Simulation summary

Q: What does DFT (r2SCAN) give for B₃AlN₂As₂ (space group Pm) (remark: doubtful: a label or description may not fit the structure that was computed)?
A: The B-site bond distance averaged over the first neighbor shell is 1.767 Å.

Q: What does DFT (r2SCAN) give for B₈N₂AsP₃Sb₂ (space group C2)?
A: The B-site bond distance averaged over the first neighbor shell is 1.621 Å.

Q: What does DFT (r2SCAN) give for Ga6BN2As5 (space group Cm)?
A: The B-site bond distance averaged over the first neighbor shell is 1.505 Å.